Crystal  Space group  System  Functional  Remark  Result
rhombohedral MnHgTe2(11-20) surface  R3m  6.8 Å thick film  DFT-PBEsol  not the ground state  nearest-neighbor distance averaged over all atoms 2.679 Å; film thickness (nucleus to nucleus) 5.043 Å; shortest nearest-neighbor distance 2.635 Å
trigonal InAlNSb(11-20) surface  P3m1  5.8 Å thick film  DFT-PBEsol  -  nearest-neighbor distance averaged over all atoms 2.103 Å; film thickness (nucleus to nucleus) 4.963 Å; shortest nearest-neighbor distance 1.799 Å
Al2Ga2Te2SeS  -  atomically thin sheet  PBEsol+D3  doubtful: it includes the strain energy of another functional's geometry  enthalpy of mixing from the two-dimensional end members Ga4Te2SeS and Al4Te2SeS of the same structure type 0.009 meV atom⁻¹
monoclinic W3GeSi5  Cm  -  DFT-PBEsol  -  heat of formation -0.36 eV/atom